At the RPBE//rev-vdW-DF2 level, the reaction CH3N(CH3)CH2CHN(C)CH3* → CH3N(CH2)CH2CHN(C)CH3* + H* on Al/Co-terminated CoAl(110) shows an E$_{TS}$ − E$_{IS}$, with the adsorbed reactant as initial state of 0.87 eV. At the optB88-vdW//rev-vdW-DF2 level, the dissociation of adsorbed RuCl(CO) into adsorbed Ru(CO) and adsorbed Cl on the Ru/Si-terminated (110) surface of CsCl-type RuSi (remark: the same calculation in rev-vdW-DF2 missed its lab check) shows an E$_{TS}$ − E$_{IS}$, with the adsorbed reactant as initial state of 0.86 eV. At the r²SCAN+rVV10//rev-vdW-DF2 level, the reaction CO* → C* + O* on Si-terminated IrSi(011) (axes b < a < c) (remark: the same calculation in rev-vdW-DF2 missed its lab check) shows an E$_{TS}$ − E$_{IS}$, with the adsorbed reactant as initial state of 2.65 eV and an E$_{TS}$ relative to the gas-phase reactant of 1.03 eV. According to r²SCAN+rVV10//rev-vdW-DF2, the dissociation of adsorbed Al(CH$_3$)F$_2$ into adsorbed Al(CH$_3$)F and F on Rh(211) (remark: the same calculation in rev-vdW-DF2 missed its lab check; the slab's lower magnetic state isn't used) has an E$_{TS}$ − E$_{IS}$, with the adsorbed reactant as initial state of 0.99 eV and an E$_{TS}$ relative to the gas-phase reactant of -1.31 eV. At the optB88-vdW//rev-vdW-DF2 level, the H-elimination step cyclo[CH$_2$CH$_2$CH$_2$CH$_2$CHCH]* → cyclo[CH$_2$CH$_2$CH$_2$CHCHCH]* + H* on an Co(0001) slab (remark: the same calculation in rev-vdW-DF2 missed its lab check) shows an E$_{TS}$ − E$_{IS}$, with the adsorbed reactant as initial state of 0.30 eV and an E$_{TS}$ relative to the gas-phase reactant of -0.69 eV. According to optB88-vdW//rev-vdW-DF2, the reaction SiCH3* → CH3* + Si* on Si-terminated C49-TiSi2(021) (axes a < c < b) (remark: the same calculation in rev-vdW-DF2 missed its lab check) has an E$_{TS}$ − E$_{IS}$, with the adsorbed reactant as initial state of 1.57 eV. According to optB88-vdW//rev-vdW-DF2, Ta(C$_2$H$_4$)Cl$_4$* → TaCl$_4$* + C$_2$H$_4$* on Al-terminated Al$_3$Ta(110) (remark: the same calculation in rev-vdW-DF2 missed its lab check) has an E$_{TS}$ − E$_{IS}$, with the adsorbed reactant as initial state of 0.68 eV. At the optB88-vdW//rev-vdW-DF2 level, the dissociation of adsorbed MoO(CH$_3$)Cl into adsorbed Mo(CH$_3$)Cl and O on Mo(110) (remark: the same calculation in rev-vdW-DF2 missed its lab check) shows an E$_{TS}$ − E$_{IS}$, with the adsorbed reactant as initial state of 0.23 eV.